DFT results

1. Al–As bond cleavage in Al(OH)2(H2O)-AsH2 (a cluster model of AlAs) by HF in aqueous solution, extra explicit waters: 3, etchant: 1 M, path: new group binds to the metal first: r2SCAN-D4/SMD//B3LYP-D4 (remark: this method missed its lab check; includes the metal's uptake of water; the metal may hold too few waters) ΔG of the reactant complex vs. separated reactants (25 °C) -21.7 kJ mol⁻¹, Gibbs free energy of the first transition state (Al-F bond formation and 2 H transfers) relative to the separated reactants at 25 °C 7.7 kJ mol⁻¹, Gibbs energy change at 25 °C from the separated reactants to the first intermediate (bond uncleaved, metal bearing a new group other than water) -53.7 kJ mol⁻¹, ΔG(separated reactants → TS2) at 25 °C with 2 H transfers in TS2 -13.5 kJ mol⁻¹, second-intermediate free energy referenced to the free reactants (bond not yet broken, entering group other than water bonded to the metal, 25 °C) -65.7 kJ mol⁻¹, ΔG(TS3, Al–As cleavage) vs. separated reactants at 25 °C -63.2 kJ mol⁻¹
2. cleavage by F⁻ with NH4⁺ of the Si–O bond of Si(NH2)3–OSiH3, a silicon oxynitride cluster, in aqueous medium, associative mechanism, 3 additional explicit waters, preformed etchant complex at 1 mol/L: ωB97M-V/C-PCM//B3LYP-D4 (remark: this method missed its lab check) ΔG of the reactant complex vs. separated reactants (25 °C) 36.7 kJ mol⁻¹, free energy of TS1 (Si–O formation with H transfer) relative to the isolated reactants at 25 °C 65.8 kJ mol⁻¹, Gibbs free energy of the first intermediate (adduct) relative to the separated reactants at 25 °C 7.0 kJ mol⁻¹, free energy of the hydrogen-transfer transition state TS2 with respect to the isolated reactants at 25 °C 21.9 kJ mol⁻¹, free energy of intermediate 2 (an adduct) with respect to the isolated reactants at 25 °C -10.0 kJ mol⁻¹, free-energy change at 25 °C on going from the isolated reactants to the third transition state (formation of the Si-F bond) 29.0 kJ mol⁻¹